Y4Ni6TlInGe8 (space group I-42m, no. 121) / PET-OMat-S (machine-learned potential) / isotropic aggregate VS 1.929 km/s / θD from elastic constants 248.9 K
cesium potassium lithium antimonide Cs3KLi2Sb2 (space group Pm, no. 6) / PET-MAD-S 1.6 (machine-learned potential) / isotropic aggregate VS 1.425 km/s / θD from elastic constants 136.4 K
intermetallic Sr3CaAg8Al8 (space group I4mm, no. 107) / PET-MAD-S 1.6 (machine-learned potential) / isotropic aggregate VS 2.075 km/s / θD from elastic constants 248.3 K
Cr4AgZnTe2Se6 (space group R3m, no. 160) / PET-OMat-S (machine-learned potential) / isotropic aggregate VS 1.954 km/s / θD from elastic constants 230.4 K
Sr4PdAu7Sn2Ge6 (space group I-42m, no. 121) / PET-OMAD-S (machine-learned potential) / isotropic aggregate VS 1.592 km/s / θD from elastic constants 191.7 K
iron cobalt palladium arsenide FeCoPd2As2 (space group P-4m2, no. 115) / GGA-PBEsol / isotropic aggregate VS 2.126 km/s / θD from elastic constants 300.6 K
cesium thallium gallium oxide Cs3TlGa2O6 (space group C2/m, no. 12) / GGA-PBEsol / isotropic aggregate VS 2.156 km/s / θD from elastic constants 288.5 K
strontium lead aluminum oxide SrPbAl2O6 (space group Fm-3m, no. 225) / GGA-PBEsol / isotropic aggregate VS 3.410 km/s / θD from elastic constants 512.9 K
CdHg4SeSTe3 (space group Pm) / PET-MAD-S 1.6 (machine-learned potential) / isotropic aggregate VS 1.332 km/s / θD from elastic constants 140.1 K
intermetallic CrFeCo4 (space group P-1, no. 2) / MACE-MPA-0 (machine-learned potential) / isotropic aggregate VS 3.244 km/s / θD from elastic constants 485.8 K
indium iron tantalum oxide InFeTa2O8 (space group Cm, no. 8) / MACE-MPA-0 (machine-learned potential) / isotropic aggregate VS 2.759 km/s / θD from elastic constants 383.4 K
La4AsPSe2 (space group C2, no. 5) / PET-OMAD-S (machine-learned potential) / isotropic aggregate VS 1.847 km/s / θD from elastic constants 204.6 K
La2Ni4Sb2CN (space group C2/m, no. 12) / MACE-MPA-0 (machine-learned potential) / isotropic aggregate VS 2.260 km/s / θD from elastic constants 294.7 K
manganese gallium germanide MnGaGe (space group P4/nmm, no. 129) / GGA-PBEsol / isotropic aggregate VS 2.856 km/s / θD from elastic constants 390.1 K
Cd3Hg3S2Se4 (space group P1, no. 1) / Stillinger-Weber (force field) / isotropic aggregate VS 1.990 km/s / θD from elastic constants 220.7 K
TlHgInBrCl5 (space group P1) / SevenNet-l3i5 (machine-learned potential) / isotropic aggregate VS 1.018 km/s / θD from elastic constants 105.5 K